Simulation summary

β-Ga2O3 (C2/m), Rh on Ga's site, octahedral Ga site, neutral, 1e20 defects/cm³, axes b < c < a by PBEsol (partly with r2SCAN force constants) + T-matrix and Boltzmann transport (remark: the same calculation in r2SCAN missed its lab check) => lattice thermal conductivity along the a axis at 300 K 12.3 W/(m·K), phonon thermal conductivity in the b direction at 300 K 20.5 W/(m·K), phonon thermal conductivity normal to the (001) plane at 300 K 16.2 W/(m·K)
silicon-I, In_Si-S_Si pair, charge 0, spin 1/2, about C3v symmetry, nucleus: Si with 4 Si at 2.35 to 2.37 Å, 3.76 Å from the atom with the most spin, mean of 6 alike by HSE06 (remark: probably depends on the cell's size; the isotropic part lacks core polarization) => isotropic ²⁹Si hyperfine parameter A_iso -18.8 MHz, ²⁹Si anisotropic HFCC A_aniso (A∥ = A_iso + 2A_aniso) -0.97 MHz
B1 lead(II) selenide, Arᵢ center by r2SCAN+rVV10 => dNN(Ar–Pb) at q = 0 2.98 Å
O interstitial near the amorphous Al₂O₃/amorphous InGaZnO₄ interface, 3.0 Å inside amorphous InGaZnO₄ from interface 2, coordinated by 1 In, 1 O and 1 Zn in the 0 charge state and by 1 Al, 2 In and 1 Zn in the -2 state by HSE06 (remark: one site in one model; its depth differs with its charge; this method missed its lab check) => isotropic O-17 hyperfine coupling constant of the atom with the largest spin density, charge state -1 -41.1 MHz
Zr diffusion along the Σ7 (21-30)[0001] symmetric tilt grain boundary in hcp Ru by RPBE (remark: the same calculation in r2SCAN missed its lab check; may depend on the cell's width) => minimum activation energy over directions, referenced to bulk diffusion -0.76 eV, Ea,gb(min) − Ea,bulk + ΔE_seg -2.78 eV
oxygen vacancy (V_O) in the vicinity of the β-Ga₂O₃(-201)/amorphous SiO₂ interface, 1.7 Å from interface 1 on the β-Ga₂O₃ side, 3-fold Ga-coordinated site by HSE06 (remark: one site in one model; shallow levels aren't counted; a nearby site is lower; a lower state of another sort isn't counted) => stable charge with the Fermi level at the VBM of β-Ga₂O₃ 2 e, stable charge with the Fermi level at the CBM of β-Ga₂O₃ 0.00 e
thermally activated (plasma-free) ALD of TiN on TiN(100) exposing both N and Ti, half-cycles in the order TiF₄, (CH₃)₂NNH₂, doses: 10 Pa for 2 s then 100 Pa for 10 s, with 5 s purges by a mean-field microkinetic model on optB88-vdW//rev-vdW-DF2 (worse than guessing on published processes) (remark: this model missed its lab check; the model lacks some of a nitride's states, so a lack of growth may be false; no growth of TiN; that may be false, as this functional puts deposition too far uphill) => net growth per cycle of nitrogen at a deposition temperature of 100 °C 0.00 atoms/nm², net growth per cycle of titanium at a deposition temperature of 100 °C 0.00 atoms/nm², net growth per cycle of nitrogen at a deposition temperature of 200 °C 0.00 atoms/nm², net growth per cycle of titanium at a deposition temperature of 200 °C 0.00 atoms/nm², net growth per cycle of nitrogen at a deposition temperature of 300 °C 0.00 atoms/nm², net growth per cycle of titanium at a deposition temperature of 300 °C 0.00 atoms/nm²
the reaction Pt(MeCp)* + O* → Pt* + cyclo[C(CH3)(O)CHCHCHCH]* on Pt(111) by rev-vdW-DF2 (remark: the saddle is only one stage's, and another may be higher; the barrier may be too low, as DFT didn't follow the whole path; DFT didn't follow the whole path) => TS Pt···C distance (bond cleavage) 2.89 Å, C-O separation at the saddle point for the nascent bond 1.45 Å, magnitude of the imaginary vibrational wavenumber at the saddle point, slab kept rigid 17 cm^-1, net atomic Bader charges summed over the adsorbate in the transition state -0.36 e, zero-point energy contribution to the forward activation barrier 0.00 eV
ScAl7N8 (Cm), Sr on Al's site, an ordered alloy, on the 2a site with 4 N neighbours at a mean 1.91 Å by DD-RSH-CAM (remark: this method missed its lab check) => (0/-1) acceptor level above the valence band 1.90 eV, (0/-1) acceptor level below the conduction band 4.10 eV
copper (#225), cleavage fracture on a (111) plane decorated with Ag_Cu substitutional defects, 18.09 Ag atoms/nm² (1 per primitive in-plane cell), charge-neutral supercell, cleaved between atomic layers 2.06 Å apart by r²SCAN (remark: not checked against measurements) => relaxed cleavage energy (sum over both faces) 2.11 J/m2
3C-SiC (F-43m) with Mn on 3.12% of the Si sites (1.5×10²¹ cm⁻³), periodic array of neutral dopants, at the undoped r2SCAN lattice, no spin-orbit coupling by HSE06 on r2SCAN geometries (remark: not checked against measurements; a negative gap means that bands overlap) => calculated lowest unoccupied minus highest occupied band energy in the doped supercell over the k-point set -0.132 eV
the reaction C2H2* → CHC* + H* on Al/Cu-terminated η2-CuAl(001) (axes b < c < a) by harmonic transition-state theory on RPBE//rev-vdW-DF2 => log10 of the forward rate constant in s⁻¹ at 200 °C -4.8, log10 of the forward rate constant in s⁻¹ at 300 °C -1.7, log10 of the forward rate constant in s⁻¹ at 400 °C 0.5, log10 of the reverse rate constant in s⁻¹ at 300 °C, per site at unit coverages 4.7, log10 of the reactive sticking coefficient at 300 °C -4.8
InP (F-43m) with a substitutional calcium concentration of 1.2×10²¹ cm⁻³ (6.25% of the indium sublattice), neutral dopants in a periodic supercell, lattice constants fixed at the undoped r2SCAN+rVV10 values, without SOC by r²SCAN (remark: not checked against measurements) => penetration of the Fermi level into the valence band of the impurity-free host with as many holes in a uniform negative background 0.271 eV
the aqueous conversion of [Te(C2H3O2)(OH)3(H2O)] (distorted square pyramidal, singlet, ligand bound by 1 carboxyl O) to [Te(C2H3O2)(OH)3] (seesaw, singlet, ligand bound by 1 carboxyl O), balanced by liquid water; ligand, in any protonation state: acetate by PBE0-D3(BJ)/SMD//B3LYP-D4 with no outer waters (remark: not checked against measurements) => ΔG° at 25 °C -5.6 kJ/mol
a Ge dangling bond (backed by three Ge) near the interface of GeO2 on Ge(111), 0.9 Å into the Ge from interface 2, total charge 0, reaction: Ge• + H2 → Ge-H + H by r2SCAN + harmonic transition-state theory (remark: one path at one site in one model; the released atom ends up bonded, not free; only H's modes are counted; no tunnelling; not checked against measurements) => forward kinetic isotope effect, kH/kD, at 125 °C 4.8, forward kinetic isotope effect, kH/kD, at 400 °C 2.9, reverse H/D kinetic isotope effect at 125 °C 4.1, reverse H/D kinetic isotope effect at 400 °C 2.2
Si dangling bond (backed by two O and one Si) with added O near the interface of SiO2 on Si(001) (model 2), 0.9 angstroms inside the SiO₂ (amorphous) from interface 1 by HSE06 (remark: one site in one model; the defect moves or rebonds away from this site; the site was built around H, so may be tight; a lower structure may be missing; the passivant also bonds to other atoms; not checked against measurements) => passivation energy relative to O₂ molecules (negative if exothermic) with the Fermi level at Si midgap -2.76 eV, reaction energy for defect + H₂O → passivated defect + H₂ (negative if exothermic), Fermi level at midgap of Si -0.15 eV
wurtzite-type CaO supercell (16 f.u.) with 8 Be substituting for Ca, single quasirandom atomic arrangement, relaxed to σij = 0 by r2SCAN+rVV10 (remark: not checked against measurements; the rock-salt cell is probably only metastable; the rock-salt cell is partly reconstructed; the wurtzite cell is probably only metastable; the wurtzite cell's phonons weren't tested) => ΔE vs. the rock-salt structure -12.6 meV per formula unit
Rh(hfac)(CO)₂* → Rh(CF₃C(O)CC(CF₃)O)(CO)₂* + H* on Rh(111) at 23.5 B per nm² precoverage, 1.57 nm² cell, hfac: hexafluoroacetylacetonate by harmonic transition-state theory on RPBE//rev-vdW-DF2 (remark: the surface itself rearranges; the layer has a lower arrangement that the search missed; the barrier may be too high, as the path starts above the reactants' lowest state; the layer rearranges into a higher form than its reference, and a lower one may exist; the search may have missed a lower arrangement of the layer; only an estimate, as no saddle converged; may be too fast, as any rise to the separated fragments isn't counted) => log10 of the forward rate constant in s⁻¹ at 200 °C -6.6, log10 of the forward rate constant in s⁻¹ at 300 °C -2.9, log10 of the forward rate constant in s⁻¹ at 400 °C -0.3
sinoite (disilicon dinitride oxide), B_Si-N_O pair, charge -1, spin 1/2, about C1 symmetry, nucleus: N with 1 B at 1.51 Å and 1 Si at 1.69 Å, part of the defect and with the most spin by r2SCAN on HSE06 geometries (remark: in a test radical the isotropic part was over 25% off the all-electron value) => ¹⁴N isotropic hyperfine coupling constant 52.1 MHz, axial part b of the ¹⁴N hyperfine interaction (A∥ = a_iso + 2b) 38.3 MHz
ordered Hf₀.₅Zr₀.₅O₂ (#7), Si_Hf-W_Hf pair, polar orthorhombic phase, Hf and Zr in alternate (001) planes, charge 0, spin 1, about C1 symmetry, nucleus: Zr with 7 O at 2.06 to 2.26 Å, 3.35 Å from the atom with the most spin by r2SCAN on HSE06 geometries (remark: not checked against measurements) => quadrupolar coupling constant of ⁹¹Zr -19.1 MHz
Ta on TaSi₂(10-12), Si-terminated and precovered with 15.7 Si adatoms/nm², 1.53 nm² surface supercell by rev-vdW-DF2 (remark: this method missed its lab check on clean surfaces; the surface itself rearranges; the layer rearranges into a lower form than its reference; an adsorbed state may be short-lived; the layer is metastable) => E_form relative to bulk Ta -0.02 eV, change in adsorption energy relative to the clean surface (positive = weaker binding) -0.94 eV
α-cristobalite SiO2(101) with 4.9 single silanols per nm², band of the O-H stretch of weakly hydrogen-bonded OH bonded to Si (the lower in wavenumber of 2 such; 2 modes per cell) at the reacting site before the step Mo(CO)6 → Mo(CO)5* + CO, 1.6 nm² cell by r2SCAN+rVV10 => mean length of the bonds involved in the stretch 0.968 Å, Cartesian IFC between the bonded atoms in the bond direction 47.1 eV/Å², H-bond length d(H···O) 2.30 Å
aqueous cleavage of the Si-O bond of Si(CH₂SiH₃)(OH)₂-OSiH₃ (a cluster model of a low-k film or a silane's monolayer) by HF₂⁻, 3 additional explicit H₂O, etchant at 1 mol L⁻¹, associative reaction path by PBE0-D3(BJ)/SMD//B3LYP-D4 (remark: this method missed its lab check) => Gibbs free energy change at 25 °C from the separated reactants to transition state 1 (Si-F bond-forming step) 60.9 kJ/mol, ΔG(separated reactants → intermediate adduct) at 25 °C 46.5 kJ/mol, free-energy change from the separated reactants to the second transition state (Si–O bond scission accompanied by hydrogen transfer) at 25 °C 62.3 kJ/mol
silicon carbide (#186), PKA on the Si sublattice, 4H structure, 0 K, supercell of 192 atoms, struck atom 4-fold coordinated by C on one of the symmetry-distinct sites, initial kinetic energy 61.6 eV, directed ≈3° from [0001] and 3° from the line to a bonded atom, aimed 0.1 Å wide of the C atom 1.9 Å down the path, one simulation by RPBE on r2SCAN geometries (remark: not checked against measurements) => excess potential energy ΔE_pot over the pristine lattice at the trajectory's highest-energy snapshot 44.22 eV